Computed values

When a gain peak (mostly the umbrella of CH3 bonded to Si) in the infrared difference spectrum (after less before, reacting groups only, field normal to the surface, 20 cm-1 line width) of the step Si-H* + SiMe3Cl → Si-SiMe3* + HCl on Si(100)-(2×1) with the dangling bond of each dimer atom saturated by H (cell area 1.2 nm²) is calculated with r2SCAN+rVV10 (remark: the product may have lower forms), the harmonic frequency is 1258 cm⁻¹.